With DD-r²SCAN, we obtain for the scandium-vacancy pair (Sc_Hf–V_O) in ordered Hf0.5Zr0.5O2 (Pc) (ordered phase of the alloy, minimum-energy defect configuration at each q) (remark: not checked against measurements) a minimum eigenvalue of the elastic dipole tensor P(q = +1), electron chemical potential at the VBM (positive for a defect that expands the host) of -5.3 eV, a P_2 (principal elastic dipole components ordered P_1 ≤ P_2 ≤ P_3, positive = expansive), q = +1, E_F = E_VBM of 2.4 eV and a largest principal value of the elastic dipole tensor in charge state +1 with the Fermi level at the VBM (positive for lattice expansion) of 4.6 eV. Calculations on one excess Fe atom in hydrogenated a-SiN at 20 at.% H (charge state +1, E_F at midgap, averaged over the lowest-energy site of each cell) with PBEsol on r²SCAN geometries (remark: not checked against measurements; the glass is a bond-switching model; the glass settled further in some cells) yield a solution energy referenced to bulk Fe of 2.54 eV and an E_sol (ref. free Fe atom) of -3.12 eV. With r2SCAN, we obtain for polar Pca2₁ HfO2 with cation-site La and anion-site H fractions of 3.12% and 1.56% respectively (all stresses relaxed to zero, one SQS model Hf31LaO63H, homogeneous (not domain-wall) switching with polar and spacer layers swapped) (remark: the same calculation in r2SCAN+rVV10 missed its lab check; another path to the same state is lower; real films switch at far lower fields) an intrinsic coercive field for forward switching, from the steepest slope of the energy path of 16.5 MV/cm and a theoretical intrinsic coercivity from the steepest slope of the polarization-reversal path, backward of 13.9 MV/cm. With r²SCAN+rVV10, we obtain for Si_Se in free-standing monolayer 1T-ZrSe2 (remark: depends on the cell's size; a carrier spreads over the cell; not checked against measurements) a formation energy when neutral (from diamond-structure Si and solid Se) of 4.39 eV. With r²SCAN-D4/SMD//B3LYP-D4, we obtain for the aqueous cleavage of the Si-O bond of Si(OH)3-OB(OH)3⁻ (a cluster model of borosilicate glass) by two HF (3 further explicit waters, etchant at 1 mol/L, its parts already together, an alternative to the lowest path found, associative path) (remark: this method missed its lab check) a Δ‡G at 25 °C (greatest increase from the reactants or any preceding local minimum) of 68.4 kJ/mol. Calculations on the recoil ejection of Cl from the surface of initially clean GaAs(110) with 1.5 Cl atoms added per nm² (momentum imparted along the outward normal to the topmost atom, Cl, held to the surface by 1 Cl-Ga bond, 1.35 nm² surface cell at 0 K) with r²SCAN+rVV10 on r²SCAN geometries (remark: not checked against measurements) yield a ΔE for removal of neutral Cl to infinity (all atoms frozen) of 4.18 eV. Calculations on F⁻-induced Si-Ge bond rupture with NH4⁺ present in the Si(OH)3-GeH3 cluster model of SiGe in aqueous media (microsolvated by 3 additional H2O, c(preassociated etchant) = 1 mol/L, associative path) with ωB97M-V/SMD//B3LYP-D4 (remark: this method missed its lab check; ωB97M-V's barriers for Ge and SiGe are far above those from measured etch rates) yield a Δ‡G at 25 °C (greatest increase from the reactants or any preceding local minimum) of 32.1 kJ/mol and a log10 k (Eyring, per bond, k in s⁻¹, 25 °C, 1 M preassociated etchant) of 7.2. Calculations on a wurtzite-phase Zn0.67Mg0.33O (0001) layer between two grounded Al-terminated NiAl (001) contacts (8 cation layers, ordered alloy with the minority cation in zigzag chains, CsCl-structure NiAl electrodes strained to the film's in-plane lattice, single domain) with PBEsol on r²SCAN+rVV10 geometries (remark: the same calculation in r2SCAN+rVV10 missed its lab check; an interface reacted; sensitive to the k-mesh; carriers spilled into the film in r2SCAN+rVV10, so barriers and fields reflect a pinned band edge, not the interface; includes any change in the interface's bonding) yield a change in electron Schottky barrier height on polarization reversal (P away from minus toward the electrode) of -0.30 eV. Calculations on a freestanding 0.57-nm-diameter nanowire oriented along the [111] direction of OsAl (Pm-3m) (10 atoms per unit cell, composition Al5Os5) with r2SCAN (remark: not checked against measurements; partly reconstructed from the ideal cut; magnetic here, unlike the bulk, perhaps spuriously) yield an E − E_bulk per atom at 0 K of 1.650 eV atom⁻¹ and an effective surface energy γ_eff at 0 K (excess energy per nominal area) of 2.82 J m-2. Calculations on Nb migration by the interstitial mechanism in NiSi2 (Fm-3m) with r2SCAN (remark: not checked against measurements; a lower path may be missing) yield an activation energy for migration in three dimensions of 5.43 eV and a highest saddle-point energy along the Nb diffusion path relative to bulk Nb of 5.68 eV. Calculations on a substitutional iron impurity at the scandium site (Fe_Sc) in cubic Sc2O3 (8a site, 6-fold coordinated by O, average neighbour distance 2.12 Å, at the chemical potentials giving the lowest formation energy, μ_Fe = -2.59 eV and μ_Sc = -8.01 eV referenced to the elements) with r²SCAN with HSE06 band edges (remark: not checked against measurements) yield a formation energy in the +2 charge state with the Fermi level at the valence band maximum of -2.24 eV, a formation energy in the +1 charge state with the Fermi level at the valence band maximum of -1.01 eV, a formation energy in the 0 charge state with the Fermi level at the valence band maximum of 0.41 eV, a formation energy in the -1 charge state with the Fermi level at the valence band maximum of 4.05 eV and a formation energy with the Fermi level at midgap of 0.41 eV. Calculations on the gas-phase proton-transfer reaction Hf(CH3O)4 + N2H4 → Hf(NH2NH)(CH3O)3 + CH3OH with ωB97X-D3(BJ) yield a new Hf–N bond length in the first product of 2.06 Å, a Mayer bond order between the newly bonded Hf and N atoms in the first product of 1.16, a Hirshfeld charge of Hf in the first product of 0.79 e, a distance between the newly bonded H and O atoms in the second product of 0.96 Å and a Mayer bond index for the H-O bond formed in the second product of 0.98.